Task: estimate the HSE06 on r2SCAN geometries result for a Ga atom (neighbours O at 1.87, 1.93, 1.98 and 2.02 Å; H at 1.79 Å; nearest metal Ga at 2.83 Å; 1.74 Å from the defect) at an O vacancy holding one H (charge 0; as H on metal; the missing O was bonded to 3 Ga; nearest metals Ga at 1.7 Å, Ga at 1.7 Å, Ga at 2.0 Å, Ga at 3.3 Å and Zn at 3.4 Å) in Ga-Zn-O in the amorphous phase (Ga:Zn at. ratio 2:1) (remark: a learned potential made the glass; this form is never the stable one in HSE06).
Answer: local s spin magnetization inside the PAW sphere 0.005 electrons, atomic p spin population (PAW sphere) 0.013 electrons and spin-up minus spin-down d occupation in the atom's PAW sphere 0.010 electrons

Q: What does DFT-r2SCAN give for an H atom (neighbours Zn at 1.65 Å (which has 3 O), Zn at 1.73 Å (3 O); nearest O at 2.50 and 2.78 Å) at an O vacancy holding one H (charge 0; as H on metal; the missing O was bonded to 1 Ga and 3 Zn; nearest metals Zn at 1.7 Å, Zn at 2.0 Å, Ga at 2.2 Å, Zn at 2.3 Å and Ga at 3.3 Å) in amorphous Ga-Zn oxide (Ga:Zn = 1:1) (remark: a learned potential made the glass; this form is never the stable one in HSE06)?
A: The local s spin magnetization inside the PAW sphere is 0.002 electrons.

Task: estimate the LAK on r2SCAN geometries result for an In atom (neighbours O at 2.04, 2.11, 2.13, 2.27 and 2.35 Å; nearest metal Zn at 2.83 Å; 4.79 Å from the defect) at an O vacancy (charge +1; the missing O was bonded to 2 Ga and 2 Zn; nearest metals Ga at 1.7 Å, Zn at 2.1 Å, Zn at 2.3 Å, Ga at 2.6 Å and Zn at 3.5 Å) in underdense amorphous InGaZnO4 of density 5.24 g/cm³ (remark: a learned potential made the glass; the structure isn't a minimum in HSE06; this form is never the stable one in HSE06).
Answer: local s spin magnetization inside the PAW sphere 0.003 electrons, atomic p spin population (PAW sphere) 0.001 electrons and spin-up minus spin-down d occupation in the atom's PAW sphere 0.000 electrons

Task: estimate the LAK on r2SCAN geometries result for a Ga atom (neighbours O at 1.81, 1.83 and 1.84 Å; nearest metal Ga at 3.16 Å; 1.81 Å from the defect) with the most spin in its sphere at an O vacancy (charge +1; the missing O was bonded to 1 Ga and 3 Zn; nearest metals Ga at 1.8 Å, Zn at 2.1 Å, Zn at 2.2 Å, Zn at 2.2 Å and In at 2.9 Å) in amorphous oxide with a metal composition of In:Ga:Zn = 1:1:2 (remark: a learned potential made the glass; it may ionize in a larger cell; this form is never the stable one in HSE06).
Answer: local s spin magnetization inside the PAW sphere 0.049 electrons, atomic p spin population (PAW sphere) 0.057 electrons and spin-up minus spin-down d occupation in the atom's PAW sphere 0.015 electrons